First-principles data

wurtzite BeO alloyed with Zn at 16.7% of the cation sites, stress-free, Be$_{40}$Zn$_8$O$_{48}$ SQS supercell, one configuration, monodomain
functional: r2SCAN
remark: not checked against measurements
second-order elastic constant C11: 382 GPa
second-order elastic constant C12: 131 GPa
second-order elastic constant C13: 105 GPa
second-order elastic constant C33: 410 GPa
second-order elastic constant C44: 114 GPa

Lu-doped polar orthorhombic ZrO$_2$ (Pca2₁) with Lu on 6.25% of cation sites and charge-compensating vacancies on 1.56% of O sites, ε$_{biax}$ = +2%, (111) film, one Zr$_{30}$Lu$_2$O$_{63}$ SQS, monodomain, axes: 1 long, 3 along P (P = 0 in fluorite)
functional: r2SCAN+rVV10
remark: not checked against measurements
second-order elastic constant C11: 293 GPa
second-order elastic constant C22: 363 GPa
second-order elastic constant C33: 366 GPa
second-order elastic constant C23: 114 GPa
second-order elastic constant C13: 82 GPa
second-order elastic constant C12: 107 GPa

wurtzite AlN alloyed with Y at 16.7% of the cation sites, (0001) film, -2% biaxial strain, one Al$_{40}$Y$_8$N$_{48}$ SQS, single-domain
functional: r2SCAN
remark: not checked against measurements
second-order elastic constant C11: 338 GPa
second-order elastic constant C12: 157 GPa
second-order elastic constant C13: 123 GPa
second-order elastic constant C33: 329 GPa
second-order elastic constant C44: 85 GPa

wurtzite-structure GaN containing 12.5 at.% beryllium and 12.5 at.% tin relative to total cations, stress-free, Ga$_{36}$Be$_6$Sn$_6$N$_{48}$ SQS supercell, one configuration, monodomain
functional: r2SCAN+rVV10
remark: not checked against measurements
second-order elastic constant C11: 343 GPa
second-order elastic constant C12: 128 GPa
second-order elastic constant C13: 97 GPa
second-order elastic constant C33: 364 GPa
second-order elastic constant C44: 92 GPa

wurtzite Al$_{0.67}$Sc$_{0.33}$N doped with Zn on 18.8% of cation sites and charge-compensated by vacancies on 6.25% of the N sites, stress-free, Al$_{23}$Sc$_{16}$Zn$_9$N$_{45}$ SQS supercell, one configuration, monodomain
functional: HSE06
remark: not checked against measurements
second-order elastic constant C11: 250 GPa
second-order elastic constant C12: 132 GPa
second-order elastic constant C13: 112 GPa
second-order elastic constant C33: 160 GPa
second-order elastic constant C44: 85 GPa

wurtzite-structure AlN containing 25 at.% beryllium and 25 at.% germanium relative to total cations, stress-free, Al$_{24}$Be$_{12}$Ge$_{12}$N$_{48}$ SQS supercell, one configuration, monodomain
functional: PBEsol
remark: not checked against measurements
second-order elastic constant C11: 367 GPa
second-order elastic constant C12: 119 GPa
second-order elastic constant C13: 93 GPa
second-order elastic constant C33: 377 GPa
second-order elastic constant C44: 108 GPa

wurtzite Ga$_{0.75}$Sc$_{0.25}$N alloyed with Y at 2.08% of the cation sites, stress-free, Ga$_{35}$Sc$_{12}$YN$_{48}$ SQS supercell, one configuration, monodomain
functional: LDA
remark: not checked against measurements
second-order elastic constant C11: 296 GPa
second-order elastic constant C12: 145 GPa
second-order elastic constant C13: 125 GPa
second-order elastic constant C33: 257 GPa
second-order elastic constant C44: 76 GPa

polar o-HfO$_2$ co-doped on the cation sublattice with Sc (9.38%) and P (9.38%), fully relaxed, one Hf$_{26}$Sc$_3$P$_3$O$_{64}$ special quasirandom structure (SQS), single-domain, x_1 along the long axis and x_3 along P, with P referenced to fluorite
functional: HSE06
remark: not checked against measurements
second-order elastic constant C11: 241 GPa
second-order elastic constant C22: 307 GPa
second-order elastic constant C33: 321 GPa
second-order elastic constant C23: 126 GPa
second-order elastic constant C13: 73 GPa
second-order elastic constant C12: 93 GPa

wurtzite-structure AlN containing 8.33 at.% beryllium and 8.33 at.% silicon relative to total cations, stress-free, Al$_{40}$Be$_4$Si$_4$N$_{48}$ SQS supercell, one configuration, monodomain
functional: LDA
remark: not checked against measurements
second-order elastic constant C11: 400 GPa
second-order elastic constant C12: 142 GPa
second-order elastic constant C13: 112 GPa
second-order elastic constant C33: 365 GPa
second-order elastic constant C44: 118 GPa

ZrO$_2$ in the polar orthorhombic Pca2_1 structure with Gd replacing 3.12% and Ga replacing 3.12% of the cations, charge-balanced by vacancies on 1.56% of the O sites, fully relaxed, one Zr$_{30}$GdGaO$_{63}$ special quasirandom structure (SQS), single-domain, x_1 along the long axis and x_3 along P, with P referenced to fluorite
functional: r2SCAN
remark: not checked against measurements
second-order elastic constant C11: 319 GPa
second-order elastic constant C22: 382 GPa
second-order elastic constant C33: 380 GPa
second-order elastic constant C23: 129 GPa
second-order elastic constant C13: 100 GPa
second-order elastic constant C12: 132 GPa

wurtzite Al$_{0.75}$Sc$_{0.25}$N alloyed with Ga at 8.33% of the cation sites, stress-free, Al$_{32}$Sc$_{12}$Ga$_4$N$_{48}$ SQS supercell, one configuration, monodomain
functional: PBEsol
remark: not checked against measurements
second-order elastic constant C11: 309 GPa
second-order elastic constant C12: 144 GPa
second-order elastic constant C13: 126 GPa
second-order elastic constant C33: 233 GPa
second-order elastic constant C44: 95 GPa

Sc-doped polar orthorhombic Hf$_{0.5}$Zr$_{0.5}$O$_2$ (Pca2₁) with Sc on 12.5% of cation sites and charge-compensating vacancies on 3.12% of O sites, ε$_{biax}$ = -2%, (001) film, one Hf$_{14}$Zr$_{14}$Sc$_4$O$_{62}$ SQS, monodomain, axes: 1 long, 3 along P (P = 0 in fluorite)
functional: r2SCAN
remark: not checked against measurements; the polar phase is strongly distorted
second-order elastic constant C11: 352 GPa
second-order elastic constant C22: 426 GPa
second-order elastic constant C33: 428 GPa
second-order elastic constant C23: 158 GPa
second-order elastic constant C13: 95 GPa
second-order elastic constant C12: 187 GPa

Sr-doped polar orthorhombic HfO$_2$ (Pca2₁) with Sr on 3.12% of cation sites and charge-compensating vacancies on 1.56% of O sites, ε$_{biax}$ = -3%, (111) film, one Hf$_{31}$SrO$_{63}$ SQS, monodomain, axes: 1 long, 3 along P (P = 0 in fluorite)
functional: PBEsol
remark: not checked against measurements
second-order elastic constant C11: 426 GPa
second-order elastic constant C22: 386 GPa
second-order elastic constant C33: 365 GPa
second-order elastic constant C23: 130 GPa
second-order elastic constant C13: 141 GPa
second-order elastic constant C12: 180 GPa

polar orthorhombic (Pca21) HfO2 with Ti on 3.12% of the cation sites, stress-free, one quasi-random Hf31TiO64 cell, single domain, axis 1 the long one and 3 along the polarization as counted from fluorite
functional: r2SCAN+rVV10
remark: not checked against measurements
second-order elastic constant C11: 397 GPa
second-order elastic constant C22: 415 GPa
second-order elastic constant C33: 405 GPa
second-order elastic constant C23: 132 GPa
second-order elastic constant C13: 113 GPa
second-order elastic constant C12: 151 GPa

wurtzite-structure AlN with 6.25% cation-site occupancy by zirconium and 2.08% charge-compensating metal-site vacancies, (0001) film, +3% biaxial strain, one Al$_{44}$Zr$_3$N$_{48}$ SQS, single-domain
functional: LDA
remark: not checked against measurements
second-order elastic constant C11: 317 GPa
second-order elastic constant C12: 112 GPa
second-order elastic constant C13: 117 GPa
second-order elastic constant C33: 213 GPa
second-order elastic constant C44: 122 GPa

wurtzite AlN with In on 16.7% of the cation sites and Y on 16.7% of the cation sites, stress-free, one quasi-random Al32In8Y8N48 cell, single domain
functional: PBEsol
remark: not checked against measurements
second-order elastic constant C11: 270 GPa
second-order elastic constant C12: 128 GPa
second-order elastic constant C13: 111 GPa
second-order elastic constant C33: 257 GPa
second-order elastic constant C44: 75 GPa